[DFT-PBE] CeNb4Ru5 intermetallic (No. 83): E_f = -0.18 eV atom⁻¹
[DFT-r2SCAN] cesium tantalum chloride CsTaCl6 (No. 216): average volume per atom = 34.8 Å³/atom
[DFT-PBE] Ru2HfSi (I4/mmm), no spin: average volume per atom = 14.8 Å³/atom
[r2SCAN+rVV10] cadmium indium selenide CdIn2Se4 (No. 121): average volume per atom = 28.4 Å³/atom
[DFT-HSE06] monoclinic NiP2 (C2/c): computed smallest valence-to-conduction band separation at the same k-point = 1.50 eV; vs expt.: band gap = 0.5 eV (monoclinic, polycrystal, thermal gap, extrapolated to 0 K, resistivity versus temperature)
[DFT-r2SCAN] Ba2 I1 Li1 O6 (No. 225): net magnetic moment μ = 0.00 μB/atom
[DFT-PBE] sodium zinc hydride Na2ZnH4 (No. 122): modulus of rigidity (G) = 8.2 GPa, Young's modulus = 22 GPa
[DFT-r2SCAN] scandium zirconium germanide Sc2ZrGe2 (No. 127): average volume per atom = 19.9 Å³/atom